Calculated properties

Calculations on the etch step *Hf + *OH + HF(g) → *Hf-F + H2O(g) (HF turning OH into H2O) on hydroxylated monoclinic HfO<sub>2</sub>(-111) with terminal OH, bridging OH and H<sub>2</sub>O densities of 2.3, 2.3 and 2.3 nm⁻², respectively (in-plane supercell area: 1.31 nm2) with ωB97M-V//r2SCAN+rVV10 (remark: not checked against measurements; a better way to the gas may need less) yield an E<sub>des</sub>(product) of 1.12 eV. Calculations on the reaction N-H* + Ta(NtBu)(NEt2)3 → N-Ta(NtBu)(NEt2)2* + HNEt2 (first ligand exchange) on β-Si3N4(0001) with 6.0 NH2 and 6.0 NH per nm² (1.50 nm² cell) with HSE06-D3(BJ)//r2SCAN+rVV10 (remark: not checked against measurements; includes a rearrangement after desorption) yield an energy required to desorb the gaseous product of -0.59 eV.